{"formula": "LaRhBN", "sg": "P4/nmm", "xc": "MS0", "density of states within about 0.2 eV of the Fermi level [states/eV per atom]": 0.200}
{"formula": "intermetallic Mg2Pd2Ga3", "sg": "C2/m", "case": "(0 0 1) surface plane, 18.6 Å thick", "xc": "MS-PBEl", "density of states within about 0.2 eV of the Fermi level [states/eV per atom]": 0.325}
{"formula": "Pd2Te (palladium telluride)", "sg": "I4/mmm", "xc": "r2SCAN+rVV10", "density of states within about 0.2 eV of the Fermi level [states/eV per atom]": 0.464, "mean Fermi velocity [10⁵ m/s]": 7.969}
{"formula": "intermetallic Ir3Rh", "sg": "Pm-3m", "case": "(1 1 1) surface plane, 4.4 Å thick", "xc": "MS1", "remark": "doubtful", "density of states within about 0.2 eV of the Fermi level [states/eV per atom]": 1.306}
{"formula": "intermetallic Zr3Fe2Ir", "sg": "P4/mmm", "case": "(1 1 0) surface plane, 6.8 Å thick", "xc": "r2SCAN", "density of states within about 0.2 eV of the Fermi level [states/eV per atom]": 0.828, "spin polarisation near the Fermi level [%]": -39.58, "largest spin moment on one atom [μB]": 2.637}
{"formula": "NbW", "sg": "Fd-3m", "case": "(111) surface, 14.8 Å film", "xc": "PBEsol", "density of states within about 0.2 eV of the Fermi level [states/eV per atom]": 0.793}
{"formula": "La2NiCuO6 (lanthanum nickel copper oxide)", "sg": "R-3", "case": "(11-20) surface plane, 10.9 Å thick", "xc": "LDA", "density of states within about 0.2 eV of the Fermi level [states/eV per atom]": 0.384}
{"formula": "intermetallic Ta8Sn", "sg": "I4/mmm", "xc": "r2SCAN+SOC", "density of states within about 0.2 eV of the Fermi level [states/eV per atom]": 1.020}
{"formula": "intermetallic ZrCo2Ni4", "sg": "I4/mmm", "case": "(1 0 1) surface plane, 7.3 Å thick", "xc": "BEEF-vdW", "density of states within about 0.2 eV of the Fermi level [states/eV per atom]": 1.269, "spin polarisation near the Fermi level [%]": -59.77, "largest spin moment on one atom [μB]": 1.698}
{"formula": "intermetallic Zn4Al3", "sg": "P63/m", "case": "(0001) surface plane, 6.9 Å thick", "xc": "HLE17", "density of states within about 0.2 eV of the Fermi level [states/eV per atom]": 0.427}
{"formula": "intermetallic TaNbCo2", "sg": "P21/m", "case": "(0 1 0) surface plane, 7.8 Å thick", "xc": "r2SCAN", "density of states within about 0.2 eV of the Fermi level [states/eV per atom]": 0.895}
{"formula": "SrNiCuSi (strontium nickel copper silicide)", "sg": "P-6m2", "case": "(11-20) surface plane, 8.1 Å thick", "xc": "HSE06", "density of states within about 0.2 eV of the Fermi level [states/eV per atom]": 0.413}